Calculated properties

Al4CO4 (I-4) | HSE06 | computed band gap 4.5 eV